Computed values

[RPBE] ZrIrAl [Pnma], (210) surface: ΔE_N (RPBE) = -0.81 eV
[r2SCAN] CaPt10Cu18Zn3 [P4/mmm]: modulus of rigidity (G) = 52 GPa, tensile modulus = 143 GPa